Simulation summary

1. 4H-SiC, fluorine on the carbon site, 4H polytype, charge +2, spin 1/2, on the quasi-cubic site of C, about Cs symmetry, nucleus: Si with 3 C at 1.82 to 1.84 Å, with the most spin, mean of 2 alike: DD-PBE0 on HSE06 geometries (remark: this charge is never the stable one) integrated spin magnetization in the atom's Voronoi volume 0.220 electrons
2. diamond cubic Si (Fd-3m), pair made of substitutional sulfur and substitutional aluminum, charge 0, spin 1/2, about Cs symmetry, nucleus: Si with 1 S at 2.30 Å and 3 Si at 2.34 to 2.38 Å, 4.16 Å from the atom with the most spin, mean of 2 alike: r2SCAN on HSE06 geometries integrated spin magnetization in the atom's Voronoi volume 0.044 electrons
3. baddeleyite-type HfO$_2$, pair made of silicon on the hafnium site and nitrogen on the oxygen site, charge +2, spin 1/2, on the O site with 3 Hf at a mean 2.08 Å, about C1 symmetry, nucleus: N with 1 O at 1.36 Å, 1 Si at 1.82 Å and 1 Hf at 2.22 Å, part of the defect and with the most spin: r2SCAN on HSE06 geometries integrated spin magnetization in the atom's Voronoi volume 0.732 electrons
4. zinc-blende Si$_{0.5}$Ge$_{0.5}$ (F-43m), pair made of a silicon vacancy defect and phosphorus on the germanium site, an ordered alloy, charge -2, spin 1/2, about Cs symmetry, nucleus: Si with 4 Ge at 2.41 to 2.47 Å, 2.47 Å from the atom with the most spin, mean of 2 alike: HSE integrated spin magnetization in the atom's Voronoi volume 0.073 electrons, integrated s spin density inside the atomic PAW sphere 0.007 electrons, integrated p spin density inside the atomic PAW sphere 0.021 electrons, N$_d$↑ − N$_d$↓ in the atom's PAW sphere 0.002 electrons
5. α-quartz SiO2 (P3221), F on O's site next to P on Si's site, charge -1, spin 1/2, about C1 symmetry, nucleus: Si with 4 O at 1.59 to 1.63 Å, 4.38 Å from the atom with the most spin: PBEsol on HSE06 geometries (remark: this charge is never the stable one) integrated spin magnetization in the atom's Voronoi volume 0.008 electrons
6. beta-Si3N4 (P63/m), interstitial Au, charge -2, spin 1/2, about Cs symmetry, nucleus: Si with 4 N at 1.69 to 1.75 Å, 3.17 Å from the atom with the most spin, mean of 2 alike: HSE (remark: this charge is never the stable one) integrated spin magnetization in the atom's Voronoi volume 0.014 electrons, integrated s spin density inside the atomic PAW sphere 0.006 electrons, integrated p spin density inside the atomic PAW sphere 0.007 electrons, N$_d$↑ − N$_d$↓ in the atom's PAW sphere 0.001 electrons